Simulation summary

bare InP(110), etch step *In + *PH2 + HF(g) → *In-F + PH3(g) (HF turning PH2 into PH3; once the site has reacted with 2 HF), 1.47 nm² cell by r2SCAN+rVV10 -> length of the new In-F bond in the product 1.98 Å